Computed values

Formula; Symmetry; Case; Method; Remark; Formation energy E_f [eV]
Ge2N8Si3Sn; R-3m, rhombohedral; neutral tin antisite on the silicon site, 28-atom supercell, elemental reference states; HSE06; doubtful: it includes the strain energy of another functional's geometry; 4.4
Heusler ErInPd2; -; neutral indium antisite on the erbium site, 32-atom supercell, elemental reference states; PBEsol; doubtful; 1.1
Al11RuY; P-1, triclinic; neutral aluminum vacancy (next to 10 Al), 26-atom supercell, elemental reference states; PET-OMAD-S (machine-learned potential); -; 0.1
Al3RhSc2Si2Y; Amm2, orthorhombic; neutral aluminum antisite on the yttrium site, 36-atom supercell, elemental reference states; PET-OMAD-S (machine-learned potential); -; 2.1